DFT results

r2SCAN+rVV10 run on amorphous SiO2 with 4.1 OH per nm², reaction (O)2HfCl2* + H2O → (O)2HfCl(OH)* + HCl (co-reactant's ligand exchange; following O-H* + HfCl4 → O-HfCl3* + HCl and then O-H* + O-HfCl3* → (O)2HfCl2* + HCl; the grafted Hf is bonded to two O and one OH of the surface), 1.45 nm² cell (remark: one patch of a glass that a learned potential made) finished: Hf-O bond length of the newly formed bond in the product = 1.92 Å, H-O bond length of the newly formed bond in the product = 0.97 Å